Crystal, Symmetry, Functional, Result
Ag₃TeS₃, "P2₁/m, #11", r2SCAN, DOS(E_F) 0.27 per eV per atom
intermetallic Nb₃VRu₂, "Cmmm, #65", r2SCAN, unscreened plasma frequency 4.40 eV; root-mean-square Fermi velocity 5.26 ×10⁵ m/s; product of electrical resistivity ρ and carrier mean free path λ 14.3 ×10⁻¹⁶ Ω m²; lowest plasma frequency ω_p 3.89 eV; largest intraband plasma frequency 4.74 eV; ρλ along the most favorable axis 12.0 ×10⁻¹⁶ Ω m²